| Formula | Space group | System | Theory | Remark | Result | experiment |
|---|---|---|---|---|---|---|
| Nb2Pt | I4/mcm | at 12 GPa | DFT (PBEsol) | - | lowest optical phonon frequency at Γ (imaginary shown as negative) 88.45 1/cm | - |
| rhombohedral Ca2BiIO6 | R3 | - | LC-ωPBE | - | elastic modulus C33 80.66 GPa; elastic modulus C44 24.43 GPa; Poisson's ratio (Voigt–Reuss–Hill average) 0.341; v_L (polycrystal) 4.252 km s⁻¹; transverse sound velocity v_t of the polycrystalline aggregate 2.091 km s⁻¹; Debye temperature (elastic) 277.5 K | - |
| La2IrNi2 | Immm | - | DFT (PBEsol) | - | room-temperature resistivity 65.4 μΩ·cm | - |
| orthorhombic Cd2HgZnS4 | Pmm2 | - | HSE06 hybrid DFT | - | calculated bandgap energy 1.73 eV | - |
| Ba2InRh3O8 | R3m | - | PBE0-1/3 | - | elastic modulus C44 5.01 GPa; maximum zone-centre vibrational frequency of the computational cell 614.8 1/cm; Poisson's ratio (Voigt–Reuss–Hill average) 0.408 | - |
| tetragonal Sc3PdN | I4/mcm | cell parameters taken from Sc3PdO | HISS | - | electronic DOS in a window of about ±0.2 eV centered on the Fermi energy 0.640 states/eV per atom | - |
| Al2NP | Pmc21 | -4.5% uniaxial strain along [010] | SevenNet-l3i5+D3(BJ) (machine-learned potential) | - | strain energy 9.625 meV/atom; axial stress under uniaxial loading (tensile positive) -4.791 GPa | - |
| wurtzite CdS | - | uniaxial [11-20] strain of -1% | r2SCAN meta-GGA | - | cell parameter a 4.173 Å; lattice constant c 6.789 Å; calculated density 4.723 g cm⁻³; mean nearest-neighbor separation 2.544 Å; shortest S nearest-neighbour distance 2.544 Å; longest S–neighbour distance in the first coordination sphere 2.551 Å | unstrained CdS (hexagonal, P63mc): density = 4.82 g/cm³ (298 K); unstrained CdS (wurtzite, P63mc): a = 4.16, c = 6.76 Å (300 K) |
| In2Al5As6Sb | R3m | -2.25% biaxial strain in the (0001) plane | MACE-MPA-0+D3(BJ) (machine-learned potential) | - | lowest optical phonon frequency at Γ (imaginary shown as negative) 25.97 1/cm | - |
| orthorhombic Ta4Mo3Pt | Pmmm | - | r2SCAN meta-GGA | - | formation energy per atom -0.33 eV/atom | - |
| monoclinic P2Te2O7 | C2/m | - | DFT (PBEsol) | - | lowest optical phonon frequency at Γ (imaginary shown as negative) -255.8 1/cm; relative permittivity ε_r (electronic contribution, averaged over directions) 5.100; orientationally averaged refractive index in the long-wavelength limit 2.258 | - |
| rhombohedral BeHg6Se5Te2 | R3m | - | DFT (PBEsol) | - | formation energy per atom -0.21 eV/atom | - |
| trigonal Rb2TeO3 | P321 | (0001) biaxial strain, ε = +0.75% | PET-OMAD-S (machine-learned potential) | - | lowest optical phonon frequency at Γ (imaginary shown as negative) 51.14 1/cm | - |
| monoclinic Ag2Al2SeS3 | C2 | - | SevenNet-0+D3(BJ) (machine-learned potential) | - | Debye temperature (elastic) 229.1 K | - |
| monoclinic SiBr2Cl | C2/m | P = 1 GPa | DFT-LDA | - | lowest optical phonon frequency at Γ (imaginary shown as negative) 41.84 1/cm | - |
| rhombohedral ordered BaS0.5Se0.5 | R-3m | uniaxial [0001] strain of -0.8% | PET-OMAD-S+D3(BJ) (machine-learned potential) | - | strain energy 0.266 meV/atom; axial stress under uniaxial loading (tensile positive) -0.312 GPa | - |
| monoclinic V2Pt2S6TeSe | Cm | - | HSE06+D3(BJ) | - | net spin moment 0.17 Bohr magnetons per atom | - |
| half-Heusler ZrRhBi | - | - | DFT (PBEsol) | - | calculated direct band gap 1.251 eV | - |
| cubic LiYAuIn | F-43m | - | vdW-DF | without LO-TO splitting | highest phonon wavenumber at q = 0 (without LO–TO splitting) 267 1/cm | - |
| tetragonal TiPdPtAu | I-4m2 | - | r2SCAN meta-GGA | - | lowest optical phonon frequency at Γ (imaginary shown as negative) 123.8 1/cm; 300 K lattice-scattering resistivity in the basal plane 13.37 μΩ·cm; phonon-limited resistivity along the c axis at room temperature 7.360 μΩ·cm; e-ph coupling constant 0.157; electronic mean free path at room temperature 14.88 nm | - |
| monoclinic K2ThSnS4 | P2/m | - | r2SCAN+SOC | - | mean atomic volume 28.1 Å³ per atom | - |
| Hf2Zr3Ga | P4/mmm | - | r2SCAN meta-GGA | - | room-temperature resistivity 68.2 μΩ·cm | - |
| orthorhombic ordered Ba0.5Ca0.5 | Cmmm | - | DFT (PBEsol) | - | mean atomic volume 48.2 Å³ per atom | - |
| orthorhombic YHfAg4 | Cmmm | - | PET-OMat-S (machine-learned potential) | - | lowest optical phonon frequency at Γ (imaginary shown as negative) 29.45 1/cm | - |